According to r2SCAN, an IrOs2O6(211) slab [P4_2/mnm, No. 136] has a surface energy of 1.90 J/m².

At the r2SCAN+rVV10 level, NaPaF6 [P4_2/m, No. 84] shows a net moment of 0.00 μB per atom.